DFT results

gas-phase reaction Hf(MeCp)2(CH3)2 + cyclo[NHSiH2NHSiH2] → Hf(NHSiH2NHSiH2(cyclo[C(CH3)CHCHCHCH]))(MeCp)(CH3)2, second reactant: a molecular model of a silazane ring of two Si; surface modeled: silicon nitride | ωB97M-V//ωB97X-D3(BJ) (remark: not checked against measurements; the new group bends back onto the metal, which a surface may not allow; a structure keeps a stray imaginary mode) | reaction enthalpy at 298 K: 15.5 kJ/mol | Gibbs energy of reaction at 100 °C and 1 bar: 77.3 kJ/mol | Gibbs energy of reaction at 200 °C and 1 bar: 95.6 kJ/mol | Gibbs energy of reaction at 300 °C and 1 bar: 114.0 kJ/mol | Gibbs energy of reaction at 400 °C and 1 bar: 132.5 kJ/mol